Simulation summary

| crystal | symmetry | case | functional | remark | highest phonon wavenumber at q = 0 (without LO–TO splitting) [1/cm] |
|---|---|---|---|---|---|
| barium lutetium oxide Ba2Lu2O5 | P4/mmm | (001) in-plane biaxial strain of +1.5% | r2SCAN+D4 | without LO-TO splitting | 740 |